Relaxed structures from a DFT study of the ligand transfer F* + TiCl4 → Cl* + TiFCl3, which hands Cl to a top Hf atom (originally bonded to 6 F; already with 2 Cl in place of as many F) on HfF4(100)

They can include metastable forms and reference structures, such as a clean host or a free molecule. Learned potentials proposed many of the starting structures, and made any amorphous part.

A slab (Cl6F126Hf32Ti), relaxed in r2SCAN+rVV10 with the first 54 atoms held:
165
Lattice="12.5099 0 0 -3.1301 12.1119 0 0 0 32.5" pbc="T T F"
F 6.862 3.337 6
F -0.847 4.198 6.009
F -0.958 9.393 6
F 3.844 10.254 6.009
F 12.185 1.041 6.611
F 3.534 3.062 6.595
F 4.365 7.097 6.611
F 8.224 9.118 6.595
F 9.27 5.714 6.898
F 1.45 11.769 6.898
F 7.005 0.626 7.086
F -0.815 6.682 7.086
F 9.272 3.13 7.294
F 1.452 9.186 7.294
Hf 7.364 2.529 7.61
Hf 10.753 4.718 7.566
Hf -0.456 8.585 7.61
Hf 2.933 10.774 7.566
F 1.586 2.205 8.095
F 6.276 8.261 8.095
F 4.196 5.037 8.199
F 8.885 11.093 8.199
F 5.468 2.561 8.308
F 10.158 8.617 8.308
F 11.482 2.902 8.389
F 3.661 8.958 8.389
Hf -0.117 1.059 8.47
Hf 3.429 3.119 8.461
Hf 4.573 7.115 8.47
Hf 8.118 9.175 8.461
F 7.421 4.031 8.985
F -0.319 5.206 9.028
F -0.399 10.087 8.985
F 4.371 11.262 9.028
F 1.973 4.347 9.243
F 6.662 10.404 9.243
F 10.512 0.708 9.254
F 3.602 1.217 9.28
F 8.157 1.512 9.276
F 6.129 6.044 9.302
F 2.691 6.764 9.254
F 8.292 7.274 9.28
F 0.337 7.568 9.277
F -1.691 12.1 9.302
F 9.638 5.04 9.384
F 1.818 11.096 9.384
F 0.243 1.979 10.409
F 4.248 3.604 10.396
Hf 7.881 5.522 10.368
Hf 1.084 5.927 10.354
F 4.932 8.034 10.41
F 8.938 9.661 10.396
Hf 0.06 11.578 10.368
Hf 5.774 11.983 10.354
F 7.159 0.315 11.425
F 6.289 4.596 11.417
F 2.788 5.403 11.415
F -0.685 6.351 11.389
F 0.831 9.962 11.436
F -1.538 10.655 11.415
F 7.47 11.464 11.409
F 4.662 0.424 11.489
F 2.284 0.917 11.512
F 9.418 1.527 11.514
F 8.677 3.927 11.479
F 0.608 4.205 11.455
F 9.336 6.424 11.543
F 6.973 6.977 11.519
F 1.628 7.559 11.51
F 5.298 10.264 11.457
Hf 0.911 2.265 12.334
F 2.779 3.082 12.342
Hf 4.391 4.434 12.32
Hf 5.607 8.33 12.337
F 7.469 9.142 12.349
Hf 9.074 10.48 12.307
F -0.002 0.389 12.355
F 4.695 6.455 12.364
F 11.405 2.573 12.732
F 3.612 8.628 12.7
F 9.846 8.617 12.744
F 5.156 2.584 12.77
F -0.267 8.131 13.028
F 2.515 10.807 12.978
Hf 5.946 0.709 13.098
F 7.534 2.079 13.121
Hf 9.407 2.882 13.146
Hf 10.671 6.765 13.109
Hf 1.617 8.924 13.103
F 10.343 4.753 13.165
F 0.893 3.578 13.933
F 5.697 4.825 13.946
F -0.146 5.781 13.867
F 5.584 9.689 13.941
F -2.133 10.794 13.924
F 4.057 0.486 14.006
F 9.687 0.948 13.955
F 1.654 1.191 14.002
F 8.075 4.252 14.013
F 3.159 4.877 13.967
F 1.913 7.067 14.049
F 0.267 10.228 13.99
F 7.858 10.96 13.952
F 4.392 11.823 14.008
F 8.757 6.632 14.1
F 6.339 7.313 14.05
F 6.068 1.501 15.048
F -1.594 7.462 15.017
F 2.399 9.326 14.986
F 10.058 3.113 15.121
Hf 1.429 5.242 15.07
Hf 6.118 11.347 15.061
Hf -0.674 11.705 15.089
Hf 7.163 5.751 15.159
F 0.695 0.008 16.12
F 8.297 0.826 16.134
F 2.215 3.57 16.057
F 6.715 3.914 16.133
F -0.247 4.373 16.092
F 7.079 9.786 16.057
F 5.383 6.096 16.198
F 0.554 6.742 16.222
F -1.056 9.925 16.159
F 4.594 10.485 16.242
F 1.102 11.229 16.203
F 10.652 0.114 16.288
F 8.882 5.192 16.27
F 2.846 5.99 16.34
F 2.87 1.132 16.375
F 7.467 7.271 16.594
Hf 6.802 2.027 16.916
F 9.603 8.343 16.875
F 4.812 2.467 17.037
Hf 10.437 4.055 17.039
Hf -0.871 8.013 16.971
F 3.552 8.24 16.993
Hf 2.674 10.119 16.956
F 0.988 8.93 17.245
F 6.199 0.096 17.333
F 11.463 2.226 17.291
F 8.656 2.887 17.392
F 10.924 6.077 17.351
Hf 2.749 2.616 17.822
Hf 7.922 8.977 17.834
Hf 11.973 0.279 17.879
Hf 4.185 6.436 17.902
F 3.63 4.459 18.03
F 9.538 10.476 18.034
F 1.353 1.056 18.337
F 7.291 10.884 18.365
F 1.27 3.58 18.52
F -1.021 8.257 18.818
Cl 5.658 8.43 18.76
F 2.766 10.107 18.827
F 6.554 2.219 18.896
F 10.434 4.057 18.906
Cl 6.033 5.248 19.098
F 3.891 2.248 19.408
F 8.577 8.212 19.411
F 11.523 0.793 19.621
Cl 2.633 6.842 19.577
Ti 5.613 2.822 20.619
Cl 5.469 0.827 21.468
Cl 7.516 3.437 21.469
Cl 4.2 4.011 21.772

A slab (Cl6F126Hf32Ti), relaxed in r2SCAN+rVV10 with the first 54 atoms held:
165
Lattice="12.5099 0 0 -3.1301 12.1119 0 0 0 32.5" pbc="T T F"
F 6.862 3.337 6
F -0.847 4.198 6.009
F -0.958 9.393 6
F 3.844 10.254 6.009
F 12.185 1.041 6.611
F 3.534 3.062 6.595
F 4.365 7.097 6.611
F 8.224 9.118 6.595
F 9.27 5.714 6.898
F 1.45 11.769 6.898
F 7.005 0.626 7.086
F -0.815 6.682 7.086
F 9.272 3.13 7.294
F 1.452 9.186 7.294
Hf 7.364 2.529 7.61
Hf 10.753 4.718 7.566
Hf -0.456 8.585 7.61
Hf 2.933 10.774 7.566
F 1.586 2.205 8.095
F 6.276 8.261 8.095
F 4.196 5.037 8.199
F 8.885 11.093 8.199
F 5.468 2.561 8.308
F 10.158 8.617 8.308
F 11.482 2.902 8.389
F 3.661 8.958 8.389
Hf -0.117 1.059 8.47
Hf 3.429 3.119 8.461
Hf 4.573 7.115 8.47
Hf 8.118 9.175 8.461
F 7.421 4.031 8.985
F -0.319 5.206 9.028
F -0.399 10.087 8.985
F 4.371 11.262 9.028
F 1.973 4.347 9.243
F 6.662 10.404 9.243
F 10.512 0.708 9.254
F 3.602 1.217 9.28
F 8.157 1.512 9.276
F 6.129 6.044 9.302
F 2.691 6.764 9.254
F 8.292 7.274 9.28
F 0.337 7.568 9.277
F -1.691 12.1 9.302
F 9.638 5.04 9.384
F 1.818 11.096 9.384
F 0.243 1.979 10.409
F 4.248 3.604 10.396
Hf 7.881 5.522 10.368
Hf 1.084 5.927 10.354
F 4.932 8.034 10.41
F 8.938 9.661 10.396
Hf 0.06 11.578 10.368
Hf 5.774 11.983 10.354
F 7.155 0.306 11.409
F 6.278 4.604 11.419
F 2.774 5.401 11.428
F -0.659 6.37 11.424
F -1.528 10.65 11.404
F 7.467 11.456 11.414
F 4.667 0.383 11.51
F 2.289 0.921 11.518
F 9.438 1.514 11.52
F 8.646 3.916 11.466
F 0.609 4.205 11.462
F 9.35 6.457 11.501
F 6.975 6.978 11.514
F 1.621 7.572 11.508
F 0.855 9.963 11.452
F 5.3 10.258 11.451
F 0 0.392 12.335
Hf 0.911 2.267 12.334
Hf 4.382 4.425 12.315
Hf 5.611 8.329 12.334
Hf 9.08 10.485 12.305
F 2.777 3.083 12.36
F 4.688 6.443 12.357
F 7.482 9.138 12.357
F 5.166 2.572 12.739
F 11.424 2.58 12.716
F 3.612 8.621 12.718
F 9.862 8.628 12.733
Hf 5.972 0.71 13.114
F 7.548 2.075 13.082
Hf 9.425 2.876 13.13
F 10.315 4.758 13.051
Hf 10.637 6.771 13.12
F -0.258 8.11 13.13
Hf 1.617 8.92 13.115
F 2.541 10.803 13.081
F 5.683 4.767 13.938
F 5.61 9.675 13.929
F -2.108 10.821 13.901
F 4.495 11.853 13.937
F 4.045 0.541 13.988
F 9.742 1.005 14.029
F 1.614 1.212 14.023
F 0.895 3.596 13.959
F 3.171 4.857 14.01
F -0.248 5.752 13.95
F 8.7 6.56 14.001
F 1.913 6.995 13.989
F 6.314 7.278 14.02
F 0.289 10.269 13.955
F 7.88 10.97 13.961
F 8.065 4.172 14.051
F 10.181 3.246 15.04
F -1.762 7.491 15.045
F 2.352 9.209 15.041
F 6.103 1.455 15.051
Hf 1.405 5.268 15.06
Hf 7.129 5.69 15.109
Hf 6.151 11.328 15.077
Hf -0.637 11.735 15.072
F 2.244 3.663 16.149
F 5.355 6.136 16.137
F 0.49 6.84 16.122
F 7.029 9.764 16.083
F -1.004 9.936 16.102
F 4.531 10.477 16.12
F 8.35 0.765 16.182
F 6.662 3.925 16.219
F -0.164 4.419 16.214
F 8.845 5.221 16.233
F 1.138 11.253 16.16
F -2.406 12.008 16.153
F 10.659 0.06 16.375
F 2.863 1.153 16.368
F 2.752 6.042 16.428
F 7.523 7.274 16.407
Hf 6.907 1.994 16.983
Hf 10.432 4.131 16.988
Hf -0.918 8.074 16.979
Hf 2.675 10.147 16.964
F 3.765 8.313 17.103
F 9.608 8.604 17.096
F 4.885 2.317 17.179
F 11.309 2.26 17.165
F 6.235 0.042 17.34
F 8.746 2.936 17.257
F 10.849 6.153 17.29
F 0.999 8.949 17.263
Hf 12.086 0.469 17.816
Hf 2.954 2.716 17.826
Hf 4.166 6.486 17.857
Hf 7.638 8.723 17.894
F 1.078 1.836 17.952
F 4.166 4.475 17.961
F 8.346 10.645 18.157
F 5.935 9.408 18.433
F -0.884 8.117 18.849
F 2.749 10.074 18.834
F 6.879 2.126 18.857
F 10.504 4.11 18.859
F 2.03 3.856 19.026
Cl 6.315 6.512 18.966
Cl -1.504 11.277 18.973
F 3.406 1.392 19.238
F 11.368 0.85 19.506
F 8.512 8.33 19.514
Cl 2.797 6.838 19.669
Ti 2.743 0.153 20.848
Cl 1.727 12.096 21.304
Cl 1.83 1.917 21.707
Cl -1.169 10.707 22.147

A slab (Cl6F126Hf32Ti), relaxed in r2SCAN+rVV10 with the first 54 atoms held:
165
Lattice="12.5099 0 0 -3.1301 12.1119 0 0 0 32.5" pbc="T T F"
F 6.862 3.337 6
F -0.847 4.198 6.009
F -0.958 9.393 6
F 3.844 10.254 6.009
F 12.185 1.041 6.611
F 3.534 3.062 6.595
F 4.365 7.097 6.611
F 8.224 9.118 6.595
F 9.27 5.714 6.898
F 1.45 11.769 6.898
F 7.005 0.626 7.086
F -0.815 6.682 7.086
F 9.272 3.13 7.294
F 1.452 9.186 7.294
Hf 7.364 2.529 7.61
Hf 10.753 4.718 7.566
Hf -0.456 8.585 7.61
Hf 2.933 10.774 7.566
F 1.586 2.205 8.095
F 6.276 8.261 8.095
F 4.196 5.037 8.199
F 8.885 11.093 8.199
F 5.468 2.561 8.308
F 10.158 8.617 8.308
F 11.482 2.902 8.389
F 3.661 8.958 8.389
Hf -0.117 1.059 8.47
Hf 3.429 3.119 8.461
Hf 4.573 7.115 8.47
Hf 8.118 9.175 8.461
F 7.421 4.031 8.985
F -0.319 5.206 9.028
F -0.399 10.087 8.985
F 4.371 11.262 9.028
F 1.973 4.347 9.243
F 6.662 10.404 9.243
F 10.512 0.708 9.254
F 3.602 1.217 9.28
F 8.157 1.512 9.276
F 6.129 6.044 9.302
F 2.691 6.764 9.254
F 8.292 7.274 9.28
F 0.337 7.568 9.277
F -1.691 12.1 9.302
F 9.638 5.04 9.384
F 1.818 11.096 9.384
F 0.243 1.979 10.409
F 4.248 3.604 10.396
Hf 7.881 5.522 10.368
Hf 1.084 5.927 10.354
F 4.932 8.034 10.41
F 8.938 9.661 10.396
Hf 0.06 11.578 10.368
Hf 5.774 11.983 10.354
F 7.149 0.297 11.402
F 6.291 4.594 11.42
F 2.779 5.398 11.41
F -0.667 6.389 11.416
F 0.873 9.946 11.417
F -1.526 10.648 11.417
F 7.465 11.453 11.416
F 4.648 0.375 11.535
F 2.283 0.92 11.52
F 9.446 1.515 11.504
F 8.669 3.922 11.46
F 0.605 4.208 11.454
F 9.348 6.451 11.515
F 6.975 6.973 11.518
F 1.614 7.56 11.529
F 5.299 10.256 11.456
F -0.009 0.395 12.34
Hf 0.912 2.269 12.336
Hf 4.384 4.425 12.307
F 4.696 6.44 12.339
Hf 5.606 8.327 12.336
Hf 9.074 10.483 12.309
F 2.779 3.083 12.358
F 7.477 9.129 12.353
F 5.161 2.572 12.733
F 11.42 2.584 12.702
F 3.608 8.617 12.736
F 9.856 8.629 12.763
F 7.547 2.081 13.03
Hf 5.972 0.717 13.116
Hf 9.425 2.872 13.113
F 10.324 4.762 13.088
Hf 10.653 6.77 13.125
F -0.265 8.145 13.148
Hf 1.609 8.936 13.114
F 2.563 10.802 13.075
F 0.287 10.376 13.835
F 0.901 3.598 13.937
F 5.685 4.759 13.944
F -0.183 5.771 13.888
F 5.599 9.67 13.938
F -2.154 10.845 13.922
F 4.492 11.857 13.939
F 9.711 0.997 14.007
F 1.617 1.196 14.035
F 8.071 4.162 14.043
F 3.178 4.913 13.961
F 8.697 6.567 14.015
F 1.937 7.043 14.021
F 6.287 7.265 14.033
F 7.847 10.943 13.959
F 4.092 0.568 14.078
F 6.173 1.495 15.027
F 10.188 3.206 15.026
Hf 1.433 5.276 15.058
Hf 7.133 5.674 15.102
F -1.711 7.414 15.064
F 2.26 9.249 15.082
Hf 6.126 11.335 15.077
Hf -0.65 11.721 15.08
F -0.955 9.736 15.844
F 2.35 3.68 16.018
F -0.144 4.448 16.138
F 0.509 6.885 16.131
F 6.957 9.724 16.114
F 4.481 10.463 16.118
F 8.349 0.718 16.231
F 6.706 3.934 16.232
F 8.859 5.214 16.226
F 5.352 6.068 16.201
F 10.725 0.08 16.25
F 1.022 11.197 16.262
F -2.316 11.9 16.299
F 2.83 1.172 16.384
F 7.444 7.268 16.401
F 2.756 6.063 16.468
Hf 10.467 4.093 16.942
Hf 6.89 2 16.988
Hf -0.93 8.068 17.002
F 9.562 8.334 16.999
Hf 2.643 10.143 17.002
F 11.55 2.303 17.066
F 4.875 2.387 17.073
F 8.789 2.899 17.23
F 10.877 6.103 17.22
F 3.782 8.314 17.164
F 6.163 0.053 17.3
F 0.979 8.914 17.412
Hf 2.911 2.696 17.839
Hf 7.658 8.743 17.839
F 8.584 10.562 17.828
Hf 12.001 0.461 17.851
Hf 4.154 6.453 17.885
F 4.147 4.473 18.126
F 1.173 1.526 18.236
F -1.354 9.737 18.292
F 1.685 4.009 18.512
F 6.166 9.651 18.581
F 10.568 4.056 18.815
F 10.498 0.774 18.938
F 6.853 2.158 18.853
F 2.83 10.098 18.864
Cl 6.359 6.739 19.015
F 3.58 1.9 19.41
F 8.86 8.636 19.427
Cl -0.801 7.364 19.497
Cl 2.865 6.855 19.753
Ti -1.673 9.488 20.222
Cl -2.743 11.598 20.187
Cl 0.243 10.272 20.843
Cl 10.075 8.737 22.121

A slab (Cl6F126Hf32Ti), relaxed in r2SCAN+rVV10 with the first 54 atoms held:
165
Lattice="12.5099 0 0 -3.1301 12.1119 0 0 0 32.5" pbc="T T F"
F 6.862 3.337 6
F -0.847 4.198 6.009
F -0.958 9.393 6
F 3.844 10.254 6.009
F 12.185 1.041 6.611
F 3.534 3.062 6.595
F 4.365 7.097 6.611
F 8.224 9.118 6.595
F 9.27 5.714 6.898
F 1.45 11.769 6.898
F 7.005 0.626 7.086
F -0.815 6.682 7.086
F 9.272 3.13 7.294
F 1.452 9.186 7.294
Hf 7.364 2.529 7.61
Hf 10.753 4.718 7.566
Hf -0.456 8.585 7.61
Hf 2.933 10.774 7.566
F 1.586 2.205 8.095
F 6.276 8.261 8.095
F 4.196 5.037 8.199
F 8.885 11.093 8.199
F 5.468 2.561 8.308
F 10.158 8.617 8.308
F 11.482 2.902 8.389
F 3.661 8.958 8.389
Hf -0.117 1.059 8.47
Hf 3.429 3.119 8.461
Hf 4.573 7.115 8.47
Hf 8.118 9.175 8.461
F 7.421 4.031 8.985
F -0.319 5.206 9.028
F -0.399 10.087 8.985
F 4.371 11.262 9.028
F 1.973 4.347 9.243
F 6.662 10.404 9.243
F 10.512 0.708 9.254
F 3.602 1.217 9.28
F 8.157 1.512 9.276
F 6.129 6.044 9.302
F 2.691 6.764 9.254
F 8.292 7.274 9.28
F 0.337 7.568 9.277
F -1.691 12.1 9.302
F 9.638 5.04 9.384
F 1.818 11.096 9.384
F 0.243 1.979 10.409
F 4.248 3.604 10.396
Hf 7.881 5.522 10.368
Hf 1.084 5.927 10.354
F 4.932 8.034 10.41
F 8.938 9.661 10.396
Hf 0.06 11.578 10.368
Hf 5.774 11.983 10.354
F 7.159 0.315 11.425
F 6.289 4.596 11.417
F 2.788 5.403 11.415
F -0.685 6.351 11.389
F 0.831 9.962 11.436
F -1.538 10.655 11.415
F 7.47 11.464 11.409
F 4.662 0.424 11.489
F 2.284 0.917 11.512
F 9.418 1.527 11.514
F 8.677 3.927 11.479
F 0.608 4.205 11.455
F 9.336 6.424 11.543
F 6.973 6.977 11.519
F 1.628 7.559 11.51
F 5.298 10.264 11.457
Hf 0.911 2.265 12.334
F 2.779 3.082 12.342
Hf 4.391 4.434 12.32
Hf 5.607 8.33 12.337
F 7.469 9.142 12.349
Hf 9.074 10.48 12.307
F -0.002 0.389 12.355
F 4.695 6.455 12.364
F 11.405 2.573 12.732
F 3.612 8.628 12.7
F 9.846 8.617 12.744
F 5.156 2.584 12.77
F -0.267 8.131 13.027
F 2.515 10.807 12.978
Hf 5.946 0.709 13.098
F 7.534 2.079 13.121
Hf 9.407 2.882 13.146
Hf 10.671 6.765 13.109
Hf 1.617 8.924 13.103
F 10.343 4.753 13.165
F 0.893 3.578 13.933
F 5.697 4.825 13.947
F -0.146 5.781 13.867
F 5.584 9.689 13.941
F -2.133 10.794 13.924
F 4.057 0.486 14.006
F 9.687 0.948 13.955
F 1.654 1.191 14.002
F 8.074 4.252 14.013
F 3.159 4.877 13.967
F 1.912 7.068 14.049
F 0.267 10.228 13.991
F 7.858 10.959 13.952
F 4.392 11.823 14.008
F 8.757 6.632 14.1
F 6.339 7.313 14.05
F 6.068 1.501 15.048
F -1.594 7.462 15.017
F 2.399 9.326 14.986
F 10.058 3.113 15.121
Hf 1.429 5.242 15.07
Hf 6.118 11.347 15.061
Hf -0.674 11.705 15.089
Hf 7.163 5.751 15.159
F 0.695 0.008 16.12
F 8.297 0.826 16.134
F 2.215 3.57 16.057
F 6.715 3.914 16.134
F -0.247 4.373 16.091
F 7.079 9.786 16.057
F 5.383 6.096 16.199
F 0.554 6.742 16.222
F -1.056 9.925 16.159
F 4.594 10.485 16.242
F 1.102 11.229 16.203
F 10.652 0.114 16.288
F 8.882 5.192 16.27
F 2.846 5.991 16.339
F 2.87 1.132 16.375
F 7.467 7.271 16.594
Hf 6.802 2.027 16.916
F 9.603 8.343 16.875
F 4.812 2.467 17.037
Hf 10.437 4.055 17.039
Hf -0.87 8.013 16.971
F 3.553 8.24 16.993
Hf 2.674 10.119 16.956
F 0.988 8.93 17.244
F 6.2 0.096 17.333
F 11.463 2.226 17.291
F 8.656 2.886 17.392
F 10.924 6.077 17.351
Hf 2.749 2.616 17.822
Hf 7.922 8.977 17.834
Hf 11.973 0.279 17.879
Hf 4.185 6.437 17.901
F 3.631 4.459 18.029
F 9.538 10.476 18.034
F 1.353 1.056 18.337
F 7.291 10.884 18.365
F 1.27 3.58 18.52
F -1.021 8.257 18.818
Cl 5.658 8.43 18.76
F 2.766 10.106 18.827
F 6.554 2.22 18.896
F 10.434 4.057 18.906
Cl 6.032 5.248 19.099
F 3.891 2.249 19.408
F 8.577 8.212 19.411
F 11.523 0.793 19.621
Cl 2.632 6.841 19.576
Ti 5.613 2.824 20.619
Cl 5.469 0.828 21.468
Cl 7.516 3.439 21.469
Cl 4.201 4.013 21.773

A slab (Cl6F126Hf32Ti), relaxed in r2SCAN+rVV10 with the first 54 atoms held:
165
Lattice="12.5099 0 0 -3.1301 12.1119 0 0 0 32.5" pbc="T T F"
F 6.862 3.337 6
F -0.847 4.198 6.009
F -0.958 9.393 6
F 3.844 10.254 6.009
F 12.185 1.041 6.611
F 3.534 3.062 6.595
F 4.365 7.097 6.611
F 8.224 9.118 6.595
F 9.27 5.714 6.898
F 1.45 11.769 6.898
F 7.005 0.626 7.086
F -0.815 6.682 7.086
F 9.272 3.13 7.294
F 1.452 9.186 7.294
Hf 7.364 2.529 7.61
Hf 10.753 4.718 7.566
Hf -0.456 8.585 7.61
Hf 2.933 10.774 7.566
F 1.586 2.205 8.095
F 6.276 8.261 8.095
F 4.196 5.037 8.199
F 8.885 11.093 8.199
F 5.468 2.561 8.308
F 10.158 8.617 8.308
F 11.482 2.902 8.389
F 3.661 8.958 8.389
Hf -0.117 1.059 8.47
Hf 3.429 3.119 8.461
Hf 4.573 7.115 8.47
Hf 8.118 9.175 8.461
F 7.421 4.031 8.985
F -0.319 5.206 9.028
F -0.399 10.087 8.985
F 4.371 11.262 9.028
F 1.973 4.347 9.243
F 6.662 10.404 9.243
F 10.512 0.708 9.254
F 3.602 1.217 9.28
F 8.157 1.512 9.276
F 6.129 6.044 9.302
F 2.691 6.764 9.254
F 8.292 7.274 9.28
F 0.337 7.568 9.277
F -1.691 12.1 9.302
F 9.638 5.04 9.384
F 1.818 11.096 9.384
F 0.243 1.979 10.409
F 4.248 3.604 10.396
Hf 7.881 5.522 10.368
Hf 1.084 5.927 10.354
F 4.932 8.034 10.41
F 8.938 9.661 10.396
Hf 0.06 11.578 10.368
Hf 5.774 11.983 10.354
F 7.153 0.311 11.408
F 6.284 4.602 11.42
F 2.782 5.403 11.415
F -0.674 6.36 11.4
F -1.534 10.651 11.407
F 7.471 11.458 11.41
F 4.668 0.395 11.499
F 2.287 0.916 11.519
F 9.427 1.509 11.53
F 8.656 3.918 11.471
F 0.611 4.207 11.458
F 9.341 6.452 11.51
F 6.975 6.979 11.521
F 1.625 7.574 11.504
F 0.846 9.98 11.474
F 5.303 10.26 11.457
F 0.001 0.39 12.345
Hf 0.911 2.267 12.331
F 2.777 3.079 12.349
Hf 4.385 4.426 12.313
Hf 5.608 8.328 12.337
Hf 9.077 10.484 12.305
F 4.691 6.447 12.357
F 7.476 9.142 12.365
F 11.415 2.581 12.702
F 3.612 8.635 12.704
F 9.851 8.629 12.737
F 5.162 2.573 12.75
Hf 5.967 0.707 13.108
F 7.548 2.078 13.108
Hf 9.423 2.88 13.14
F 10.32 4.763 13.078
Hf 10.647 6.774 13.107
F -0.265 8.122 13.061
Hf 1.619 8.915 13.124
F 2.516 10.808 13.088
F 0.884 3.588 13.941
F 5.685 4.778 13.947
F -0.212 5.771 13.899
F 5.612 9.666 13.947
F -2.103 10.808 13.913
F 4.5 11.833 13.911
F 4.013 0.505 13.968
F 9.749 1.003 14.034
F 1.613 1.211 14.023
F 8.077 4.201 14.049
F 3.164 4.878 13.963
F 8.712 6.591 14.037
F 1.91 7.025 13.992
F 6.294 7.278 14.049
F 0.281 10.202 14.047
F 7.881 10.985 13.963
F 6.072 1.415 15.037
Hf 1.413 5.255 15.047
F -1.693 7.503 15.02
F 2.41 9.229 15.042
F 10.185 3.228 15.055
Hf 7.127 5.704 15.129
Hf 6.14 11.332 15.072
Hf -0.652 11.732 15.076
F 8.307 0.779 16.132
F 2.292 3.658 16.07
F -0.184 4.449 16.147
F 0.514 6.823 16.137
F 7.094 9.788 16.071
F -2.436 12.078 16.138
F 6.722 3.921 16.198
F 8.869 5.248 16.249
F 5.365 6.042 16.235
F -1.044 10.004 16.216
F 4.561 10.486 16.154
F 1.131 11.273 16.177
F 2.801 6.071 16.327
F 10.588 0.083 16.444
F 2.833 1.161 16.384
F 7.457 7.264 16.478
Hf 6.879 2.008 16.976
Hf 10.445 4.146 16.988
Hf -0.899 8.077 16.964
F 9.599 8.502 16.977
Hf 2.683 10.162 16.967
F 4.863 2.404 17.061
F 3.801 8.329 17.137
F 11.534 2.333 17.157
F 8.795 2.901 17.238
F 1.016 8.95 17.225
F 10.891 6.154 17.337
F 6.221 0.063 17.358
Hf 12.031 0.493 17.816
Hf 2.902 2.656 17.839
Hf 4.065 6.466 17.876
Hf 7.721 8.78 17.889
F 4.002 4.461 18.092
F 8.821 10.612 18.104
F 1.308 1.228 18.336
F 6.285 9.864 18.517
F 1.539 3.766 18.564
F 6.847 2.221 18.834
F -0.951 8.285 18.819
F 2.773 10.06 18.83
F 10.506 4.07 18.853
Cl 6.102 6.894 19.089
F 11.116 0.743 19.426
F 3.69 1.863 19.4
Cl 2.473 6.791 19.505
F 8.624 8.262 19.452
Cl 5.358 0.252 21.195
Cl 4.534 3.924 21.299
Cl 1.836 1.333 21.617
Ti 3.974 1.838 21.782
Cl 4.227 1.851 23.941
